First-principles data

According to PBEsol (partly with r2SCAN force constants) + T-matrix and Boltzmann transport, Y substituting for Si (Y_Si) in 4H-silicon carbide (1×10²⁰ cm⁻³ defects of charge -1 on quasi-cubic Si sites of the 4H lattice, ignoring scattering by free carriers) (remark: the same calculation in r2SCAN missed its lab check on dopants that give free carriers; from a small supercell, whose images affect the defect strongly) has an average phonon-defect relaxation rate 1/τ at 2 THz, mass mismatch only of 0.47 ns⁻¹, an average phonon-defect relaxation rate 1/τ at 3 THz, mass mismatch only of 3.2 ns⁻¹, an average phonon-defect relaxation rate 1/τ at 4 THz, mass mismatch only of 17 ns⁻¹, an average phonon-defect relaxation rate 1/τ at 6 THz, mass mismatch only of 280 ns⁻¹, an average phonon-defect relaxation rate 1/τ at 8 THz, mass mismatch only of 79 ns⁻¹ and an average phonon-defect relaxation rate 1/τ at 12 THz, mass mismatch only of 57 ns⁻¹.